Simulation summary

With HISS, we obtain for hexagonal intermetallic AgCuIn2 (P-6m2) a calculated Eg of 0.00 eV. Calculations on Mg4Pd3In (P4/mmm) (+2.4% uniaxial strain along [001], other dimensions held) with r²SCAN yield a calculated Eg of 0.00 eV. With evGW0@r2SCAN, we obtain for monoclinic B4SbAsP2 (Pm) (+3% shear, axes [010] and [001]) a calculated Eg of 1.02 eV. Calculations on monoclinic BaSrLaTaO6 (Cm) (+3% uniaxial strain parallel to [001]) with r²SCAN yield a strain energy per atom of 7.322 meV per atom and a longitudinal stress in uniaxial tension (+) or compression (−) of 5.145 GPa.